{"compound": "Al₂MgSc", "space_group": "P4/mmm", "method": "r²SCAN", "resistivity times mean free path along worst axis [×10⁻¹⁶ Ω m²]": 16.5}
{"compound": "Cd₆Ba₁₁Sb₁₂", "space_group": "C2/m", "method": "r2SCAN+rVV10 shifted to the HSE06 gap", "computed onset above band gap [eV]": 0.33, "onset of direct absorption at 10 per μm [eV]": 1.78, "direct absorption at 589 nm [per μm]": 21, "efficiency of an ideal solar cell 0.5 μm thick by direct absorption [%]": 18.2}
{"compound": "FrAg2CuSe2", "space_group": "C2/m", "method": "HSE", "computed least direct gap [eV]": 2.87, "computed band gap with spin-orbit coupling [eV]": 2.54, "computed least direct gap with spin-orbit coupling [eV]": 2.80}
{"compound": "Y₂Ba₃H₂O₅", "space_group": "Imm2", "method": "r²SCAN", "bulk modulus [GPa]": 67}
{"compound": "ScSbO₄", "space_group": "P2₁/c", "method": "r²SCAN", "distance to the next valence band [eV]": 0.29}
{"compound": "SnGaPt₂Sr", "space_group": "P2₁/m", "method": "r²SCAN", "interband ε2 (0.5 eV)": 66, "interband ε2 (0.75 eV)": 52, "interband ε2 (1 eV)": 32, "interband ε2 (1.25 eV)": 26, "interband ε2 (1.5 eV)": 21, "interband ε2 (2 eV)": 15}
{"compound": "Au₃PdI₈", "space_group": "C2/m", "method": "r2SCAN+rVV10", "states at the Fermi level [per eV per atom]": 0.49}
{"compound": "Ga₂MoNb₃C₂", "space_group": "P3m1", "method": "r²SCAN", "plasma frequency [eV]": 4.14, "rms Fermi velocity [×10⁵ m/s]": 4.77, "resistivity times mean free path [×10⁻¹⁶ Ω m²]": 15.5, "lowest plasma frequency [eV]": 1.85, "highest plasma frequency [eV]": 4.90, "resistivity times mean free path along best axis [×10⁻¹⁶ Ω m²]": 11.4}
{"compound": "Cs2ZrI4Br2", "space_group": "C2/m", "method": "r2SCAN+rVV10 shifted to the HSE06 gap", "onset of direct absorption at 1 per μm [eV]": 2.96, "computed onset above band gap [eV]": 0.09, "onset of direct absorption at 10 per μm [eV]": 3.04, "direct absorption at 589 nm [per μm]": 0.00, "efficiency of an ideal solar cell 0.5 μm thick by direct absorption [%]": 5.0}
{"compound": "TiMnTeO₆", "space_group": "P3̄1c", "method": "r2SCAN+U", "computed band gap [eV]": 2.1}
{"compound": "MoCoNi2", "space_group": "Cmcm", "method": "r²SCAN", "computed band gap [eV]": 0.0}
{"compound": "Sc4Te5S", "space_group": "C2/m", "method": "r2SCAN+rVV10", "reflectance (450 nm) [%]": 30, "reflectance (550 nm) [%]": 41, "reflectance (633 nm) [%]": 42, "reflectance (650 nm) [%]": 42}
{"compound": "K6AmO6", "space_group": "R-3", "method": "r2SCAN shifted to the HSE06 gap", "computed onset above band gap [eV]": 0.06, "onset of direct absorption at 10 per μm [eV]": 3.08, "direct absorption at 589 nm [per μm]": 0.00, "efficiency of an ideal solar cell 0.5 μm thick by direct absorption [%]": 6.6}
{"compound": "SbO₅P", "space_group": "C2/c", "method": "r²SCAN", "field gradient Vzz (Sb) [×10²¹ V/m²]": -19.4, "field gradient's asymmetry (Sb)": 0.43, "quadrupole coupling size (Sb) [MHz]": 254, "highest NQR line (Sb) [MHz]": 73.8, "field gradient Vzz (P) [×10²¹ V/m²]": 1.08, "field gradient's asymmetry (P)": 0.06}
{"compound": "Sn₅CaSe₆", "space_group": "C2/m", "method": "r2SCAN+rVV10", "hole mass (at 10° from [10−1]) [m_e]": 0.12, "hole mass (at 10° from [101]) [m_e]": 0.15, "hole mass (along b) [m_e]": 0.31}
{"compound": "AlFeCo₂", "space_group": "P4/mmm", "method": "r2SCAN + SOC", "spin magnetisation [T]": 1.31, "experiment": "AlFeCo2 (Fm-3m): saturation magnetisation = 1.23 T (bulk)"}
{"compound": "CaGeIrO6", "space_group": "P-31c", "method": "r²SCAN", "nearest neighbours (Ge–O) [Å]": 1.90, "nearest neighbours (Ir–O) [Å]": 1.93, "nearest neighbours (Ca–O) [Å]": 2.37}
{"compound": "ZrOSe", "space_group": "P213", "method": "r²SCAN", "volume [Å³ per atom]": 17}
{"compound": "GaRh₃B", "space_group": "P6₃/mmc", "method": "r²SCAN", "colour CIELAB (L*)": 81, "colour CIELAB (a*)": -1, "colour CIELAB (b*)": 8, "colour CIELAB (C*)": 8}
{"compound": "Al₂Pt₉Mg", "space_group": "P4/mmm", "method": "r²SCAN", "remark": "metallic, and in good metals electrons carry most of the heat", "bulk over shear modulus": 2.49, "longitudinal sound speed [km/s]": 4.57, "transverse sound speed [km/s]": 2.34, "mean sound speed [km/s]": 2.62, "Debye temperature [K]": 317, "minimum lattice thermal conductivity [W/(m K)]": 0.85}
{"compound": "YSe₃", "space_group": "Cmcm", "method": "r2SCAN+rVV10", "field gradient Vzz (Y) [×10²¹ V/m²]": 2.57, "field gradient's asymmetry (Y)": 0.01}
{"compound": "ordered Cs₀.₅K₁.₅CdPb", "space_group": "Pm", "method": "r²SCAN", "field gradient Vzz (Cs) [×10²¹ V/m²]": -4.51, "field gradient's asymmetry (Cs)": 0.25, "quadrupole coupling size (Cs) [MHz]": 0.374, "highest NQR line (Cs) [MHz]": 0.080, "field gradient Vzz (Cd) [×10²¹ V/m²]": -22.4, "field gradient's asymmetry (Cd)": 0.20}
{"compound": "C₂₀H₃₄N₂NiO₄P₂S₄", "space_group": "P1̄", "method": "r2SCAN+rVV10", "net moment [μB per atom]": 0.0}
{"compound": "Sb₄As₃", "space_group": "R3̄m", "method": "r2SCAN+rVV10", "absorption of a small sphere in water (400 to 700 nm) [μm²/μm³]": 8.0, "absorption of a small sphere in water (700 to 1350 nm) [μm²/μm³]": 2.6}
{"compound": "NiY₂Si", "space_group": "Amm2", "method": "r²SCAN", "energy of formation [eV per atom]": -0.7}
{"compound": "Ir₅Nb₄Hf", "space_group": "P4/mmm", "method": "r²SCAN", "mean interband ε2 from 800 to 2500 nm": 17}
{"compound": "CoZr₂", "space_group": "Pnma", "method": "r²SCAN", "states at the Fermi level [per eV per atom]": 0.77}
{"compound": "Ir₄MnCa₂Si₃", "space_group": "P4̄m2", "method": "r²SCAN", "elastic constant (C11) [GPa]": 246, "elastic constant (C12) [GPa]": 108, "elastic constant (C13) [GPa]": 124, "elastic constant (C33) [GPa]": 229, "elastic constant (C44) [GPa]": 59.0, "elastic constant (C66) [GPa]": 85.2}
{"compound": "GdCo2B2C", "space_group": "I4/mmm", "method": "r²SCAN", "log moment slope with log volume": 0.82, "hydrostatic bulk modulus [GPa]": 184}
{"compound": "SrLa2ZnO5", "space_group": "I4/mcm", "method": "r²SCAN", "energy of formation [eV per atom]": -3.0}
{"compound": "OsCs₂BrCl₅", "space_group": "I4mm", "method": "r2SCAN+rVV10 shifted to the HSE06 gap", "refractive index at 589 nm (across c)": 1.99, "refractive index at 589 nm (along c)": 1.98}
{"compound": "C28H14Cl2N4", "space_group": "P-1", "method": "HSE", "computed band gap [eV]": 0.4}